Calculated properties

We ran r2SCAN+rVV10 on Cs2InSbI6 [R-3, #148] and found that its ε1 at 633 nm is -1.4 and its imaginary part of the dielectric function at 633 nm is 10.
We ran DFT-r2SCAN on TaVRh2 [P4/mmm, #123] and found that its ε1 at 633 nm is 3.7 and its imaginary part of the dielectric function at 633 nm is 27.
We ran DFT-r2SCAN on Ca2Pt4Ga3Sn [P-4m2, #115] and found that its ε1 at 633 nm is -12 and its imaginary part of the dielectric function at 633 nm is 18.
We ran DFT-r2SCAN on Sn3Ge [P-4m2, #115] and found that its ε1 at 633 nm is 12 and its imaginary part of the dielectric function at 633 nm is 14.
We ran DFT-r2SCAN on BaIrAl2 [Cmcm, #63] and found that its ε1 at 633 nm is -3.1 and its imaginary part of the dielectric function at 633 nm is 6.8.
When LaIr2In7 [I4/mmm, #139] is calculated with DFT-r2SCAN, the ε1 at 633 nm is -8.1 and the imaginary part of the dielectric function at 633 nm is 17.
When LaCuZn4 [P-6m2, #187] is calculated with DFT-r2SCAN, the ε1 at 633 nm is -1.4 and the imaginary part of the dielectric function at 633 nm is 22.
When Ba2BiRhO6 [Fm-3m, #225] is calculated with DFT-r2SCAN, the ε1 at 633 nm is 12 and the imaginary part of the dielectric function at 633 nm is 8.6.